Calculated properties

Lu2CSe [P63/mmc] / r2SCAN meta-GGA / crystal density: 9.85 g/cc / energy relative to competing phases: -96 meV/atom / atomization energy per atom: 6.10 eV per atom
Ce1 N6 Nb2 Sr2 [I4/mmm] / r2SCAN meta-GGA / shear modulus μ: 74 GPa / tensile modulus: 191 GPa
Ba3Fe2O6 [P21/c] / r2SCAN meta-GGA / crystal density: 5.66 g/cc / energy relative to competing phases: 12 meV/atom / atomization energy per atom: 5.37 eV per atom
Cu2CdSiTe2Se2 [C2] / r2SCAN+rVV10 / crystal density: 5.72 g/cc / energy relative to competing phases: 24 meV/atom / atomization energy per atom: 3.42 eV per atom
K3 Na1 Se2 [Ibam] / r2SCAN+rVV10 / bulk modulus: 15 GPa
Te2 Zr3 [I4/mmm] / r2SCAN+D4 / atomic volume: 26.0 Å^3/atom
Sc5Ge3N [P63/mcm], (11-22) surface / r2SCAN meta-GGA / E$_{vac}$ − E$_{F}$: 3.61 eV
O11 Pb12 Si1 Zr36 [P2/m], ISPIN = 1 / r2SCAN meta-GGA / atomic volume: 19.0 Å^3/atom